r2SCAN run on amorphous indium gallium oxide with an atomic In:Ga ratio of 3:1, O atom (bonded to 1 In and 2 Ga; 2.50 Å from the defect) at interstitial H (charge +1; as a hydroxyl; nearest metals Ga at 2.4 Å, In at 2.5 Å, Ga at 2.5 Å, In at 2.5 Å and In at 2.6 Å) (remark: not checked against measurements; a learned potential made the glass; the structure isn't a minimum in HSE06; without the cell's charged background, about 0.2 eV higher per unit of positive charge; with the core hole its sign may differ) finished: initial-state O 1s binding-energy shift (relative to its element's mean in the defect-free film) = 0.05 eV, initial-state O 1s binding-energy shift (relative to the same atom without the defect) = 0.04 eV
rev-vdW-DF2 run on CH3NCNCH2* on Si-terminated CoSi2(111) finished: net Bader charge on the adsorbate = -1.45 e, work function change on adsorption (one adsorbate per 1.12 nm²) = -0.20 eV, highest harmonic wavenumber of the adsorbate = 3026 cm-1